compound & symmetry & functional & remark & E$_{form}$ [eV per atom] \\
\hline
Ge$_3$SiC & Cm & HSE & doubtful: it includes the strain energy of another functional's geometry & 0.38 \\
filled β-Mn-type Ni$_2$Mo$_3$N & - & HSE & - & -0.19 \\